DFT results

We ran DFT (r2SCAN) on interstitial hydrogen atom at a pure-edge Lomer dislocation in cubic C (space group Fd-3m) (Burgers vector 1/2⟨110⟩, line along ⟨110⟩, glide plane (001), core structure: 5/7 ring, one defect per 10.1 Å of line) (remark: the crystal between the cell's cores is strongly sheared) and found that its H nearest-neighbour distance at the dislocation core (q = 0) is 1.11 Å, its q_Löwdin(H) at the dislocation core, defect charge q = 0 is 0.18 e, its Hirshfeld-projected atomic moment of hydrogen at the dislocation core for defect charge 0 is 0.04 μ_B, its lowest-energy site to core center distance (q = 0) is 1.1 Å and its Voronoi excess volume, before segregation, of its most favourable core site at charge 0 is 13.6 %.
We ran DFT (r2SCAN) on interstitial H at the 90° Shockley partial in Ge (space group Fd-3m) (Burgers vector 1/6⟨112⟩, line along ⟨110⟩, glide plane (111), core structure: glide set, with the single-period reconstruction, one defect per 16.1 Å of line) and found that its distance between hydrogen and its closest atom in the bulk, charge +1 is 1.66 Å and its net charge on the hydrogen atom from Löwdin population analysis, for the bulk defect with total charge +1 is -0.07 e.